With ωB97M-V/SMD//B3LYP-D4 with no outer waters, we obtain for the water-solvated [RuO(SO₄)(H₂O)₄] complex (octahedral, triplet, ligand bound by 1 sulfuryl O; ligand, in any protonation state: sulfate) a bond order (Wiberg) between Ru and the ligand sulfuryl O of 0.43, a Ru–oxo bond order (Wiberg) of 1.65, a minimum ruthenium–water Wiberg bond index of 0.21 and a highest Wiberg bond index (WBI) between Ru and a coordinated water molecule of 0.36.